DFT-r2SCAN gives the Ni7RhGe8(-111) surface (No. 2) an adsorption energy of whole N2 in r2SCAN of -0.59 eV.
DFT-r2SCAN gives the ZrGe2(111) surface (No. 70) an adsorption energy of whole N2 in r2SCAN of -0.18 eV.
DFT-r2SCAN gives the (110) surface of BaIrSi (P213) an adsorption energy of whole N2 in r2SCAN of -0.50 eV.
DFT-r2SCAN predicts that the Ca5Ir(010) surface (No. 62) has an adsorption energy of whole N2 in r2SCAN of -2.27 eV.
DFT-r2SCAN predicts that the Ti4VGe3(0001) surface (No. 162) has an adsorption energy of whole N2 in r2SCAN of -1.64 eV.
DFT-r2SCAN gives the EuCu2Al3(10-10) surface (No. 191) an adsorption energy of whole N2 in r2SCAN of -0.29 eV.
DFT-r2SCAN gives the MnFeB3(010) surface (No. 63) an adsorption energy of whole N2 in r2SCAN of -0.39 eV.
DFT-r2SCAN gives the Ti5Mn4Ag(001) surface (No. 123) an adsorption energy of whole N2 in r2SCAN of -2.92 eV.
DFT-r2SCAN gives the ZrTe(11-20) surface (No. 187) an adsorption energy of whole N2 in r2SCAN of -1.25 eV.
DFT-r2SCAN predicts that the Sm3GaC(100) surface (No. 221) has an adsorption energy of whole N2 in r2SCAN of -1.58 eV.
DFT-r2SCAN gives the Fe3GaAl2(110) surface (No. 123) an adsorption energy of whole N2 in r2SCAN of -0.32 eV.
DFT-r2SCAN predicts that the (10-10) surface of BaPt5 (P6/mmm) has an adsorption energy of whole N2 in r2SCAN of -0.99 eV.